## ZrTiSn<sub>2</sub> in Pmn2<sub>1</sub>, no. 31, In<sub>Sn</sub> defect (10-fold site), 1 in 16
LDA results
density of states N(E) averaged over approximately E<sub>F</sub> ± 0.4 eV: 0.556 states/eV per atom

## SrCu<sub>2</sub>Sb<sub>2</sub> in Cmme, no. 67, Pb<sub>Sb</sub> defect (5-fold site), 1 in 12
PBEsol results
remark: doubtful
density of states N(E) averaged over approximately E<sub>F</sub> ± 0.4 eV: 0.296 states/eV per atom

## Ag<sub>3</sub>Zn<sub>7</sub> in P3m1, no. 156
revPBE results
density of states N(E) averaged over approximately E<sub>F</sub> ± 0.4 eV: 0.247 states/eV per atom

## beta-Ti<sub>3</sub>Au in Pm-3n, no. 223, Ti<sub>Au</sub><sup>×</sup> defect, 32-atom cell
r²SCAN+rVV10 results
density of states N(E) averaged over approximately E<sub>F</sub> ± 0.4 eV: 1.162 states/eV per atom

## TaV<sub>4</sub>Mo in F-43m, no. 216, B<sub>i</sub><sup>×</sup> defect, 24-atom cell
PBE results
density of states N(E) averaged over approximately E<sub>F</sub> ± 0.4 eV: 0.728 states/eV per atom

## InAlNSb in R3m, no. 160, Se<sub>Sb</sub> defect, 1 in 7
TPSS results
density of states N(E) averaged over approximately E<sub>F</sub> ± 0.4 eV: 0.196 states/eV per atom

## HfZrN<sub>2</sub> in Pmma, no. 51
r2SCAN results
density of states N(E) averaged over approximately E<sub>F</sub> ± 0.4 eV: 0.234 states/eV per atom

## YMgBiSb in P4/nmm, no. 129, V<sub>Mg</sub><sup>×</sup> defect, 32-atom cell
PBE results
remark: doubtful
density of states N(E) averaged over approximately E<sub>F</sub> ± 0.4 eV: 0.413 states/eV per atom

## SrAl<sub>4</sub> in I4/mmm, no. 139, Y<sub>Sr</sub> defect, 1 in 5
revPBE results
density of states N(E) averaged over approximately E<sub>F</sub> ± 0.4 eV: 0.338 states/eV per atom

## Ag3Au5 in I4/mmm, neutral Au vacancy (next to 4 Ag and 8 Au), 32-atom cell
PBEsol results
density of states N(E) averaged over approximately E<sub>F</sub> ± 0.4 eV: 0.270 states/eV per atom

## ZrPtS<sub>2</sub>Se<sub>2</sub> in P3m1, no. 156, V<sub>Se</sub><sup>×</sup> defect (next to 3 Pt), 24-atom cell
r²SCAN+D3(BJ) results
density of states N(E) averaged over approximately E<sub>F</sub> ± 0.4 eV: 0.235 states/eV per atom

## Ag<sub>3</sub>Cu<sub>2</sub>In in P-6m2, no. 187, Cu<sub>In</sub><sup>×</sup> defect, 24-atom cell
PBE results
density of states N(E) averaged over approximately E<sub>F</sub> ± 0.4 eV: 0.298 states/eV per atom

## WTiN<sub>2</sub> in P-3m1, no. 164, V<sub>N</sub><sup>×</sup> defect, 36-atom cell
PBE results
density of states N(E) averaged over approximately E<sub>F</sub> ± 0.4 eV: 0.358 states/eV per atom

## Mg<sub>6</sub>GaSb in Pmm2, no. 25
rSCAN results
density of states N(E) averaged over approximately E<sub>F</sub> ± 0.4 eV: 0.406 states/eV per atom

## SnGe<sub>7</sub> in P-43m, no. 215, V<sub>Sn</sub><sup>×</sup> defect, 32-atom cell
PBE results
density of states N(E) averaged over approximately E<sub>F</sub> ± 0.4 eV: 0.260 states/eV per atom

## MgZn<sub>2</sub>As<sub>2</sub>P<sub>4</sub> in P-42m, no. 111
PBE results
density of states N(E) averaged over approximately E<sub>F</sub> ± 0.4 eV: 0.249 states/eV per atom